First-principles data

Task: estimate the ωB97M-V//ωB97X-D3(BJ) result for the Ru(CO)4⁺ + N2 + 2e⁻ channel in electron ionization of gas-phase Ru(CO)4(N2) (remark: not checked against measurements; far from the other functionals).
Answer: thermochemical onset at 0 K 7.44 eV